At the transition-state theory on rev-vdW-DF2//r²SCAN+rVV10 level, HfI4 adsorbed on H-passivated Si(100)-2×1 with each dimer atom bonded to one H (1.18 nm² cell, gas at 10 Pa) (remark: not checked against measurements) shows a common logarithm of the fraction of sites occupied by the intact molecule at equilibrium at 250 °C, disregarding reactions of -10.1.
According to transition-state theory on optB88-vdW//r²SCAN+rVV10, HfCl4 adsorbed on a full inhibitor layer of bis(dimethylamino)dimethylsilane (bound by SiMe2(NMe2)2 + H* → SiC4H12N* + C2H7N; 1.7 per nm²), less one molecule per cell, on non-crystalline HfO2 with 6.7 surface OH groups per square nanometer (1.19 nm² cell, gas at 10 Pa) (remark: not checked against measurements; one patch of a glass that a learned potential made; with estimated vibrations) has a common logarithm of the fraction of sites occupied by the intact molecule at equilibrium at 250 °C, disregarding reactions of 0.0.
According to transition-state theory on optB88-vdW//r²SCAN+rVV10, HfCl4 adsorbed on a full inhibitor layer of acetylacetone (enol) (bound by Hacac → C5H7O2* + ½ H2; 2.7 per nm²) on bare W(110) (1.48 nm² cell, gas at 10 Pa) (remark: not checked against measurements; with estimated vibrations) has a common logarithm of the fraction of sites occupied by the intact molecule at equilibrium at 250 °C, disregarding reactions of -8.9.
At the transition-state theory on r²SCAN+rVV10 level, bis(ethylbenzene)molybdenum adsorbed on a full inhibitor layer of acetylacetone (enol) (bound by Hacac + NH2* → C5H7O2* + NH3; 3.4 per nm²), less one molecule per cell, on amorphous Si3N4 with 4.3×10¹⁴ cm⁻² NH2 and 4.3×10¹⁴ cm⁻² NH (1.16 nm² cell, gas at 10 Pa) (remark: not checked against measurements; crowded by its periodic images; one patch of a glass that a learned potential made; the slab has a lower form; with estimated vibrations) shows a common logarithm of the fraction of sites occupied by the intact molecule at equilibrium at 250 °C, disregarding reactions of -6.3.